Calculated properties

Q: What does r2SCAN meta-GGA give for rhombohedral Ac3CmZr4O14 (R-3m)?
A: The Zr–O nearest-neighbor distance is 2.11 Å, the dNN(Cm–O) is 2.25 Å and the Ac–O nearest-neighbor distance is 2.41 Å.

Q: What does r2SCAN meta-GGA give for tetragonal BiIn3Pd12 (P4/mmm)?
A: The reflectance at 450 nm is 63 %, the reflectance at 550 nm is 64 %, the reflectance at 633 nm is 64 % and the reflectance at 650 nm is 65 %.

Task: estimate the r2SCAN meta-GGA result for tetragonal Mn2HfSi2 (I4/mmm).
Answer: L* value 77, CIELAB a* -1, b* coordinate in CIELAB colour space 6 and chroma (C*ab) 6

Q: What does r²SCAN + SOC give for Rb2TlSbO4 (I-4)?
A: The spin-orbit-induced spin splitting in the valence band is 0.00 meV and the spin splitting of the conduction band is 310 meV.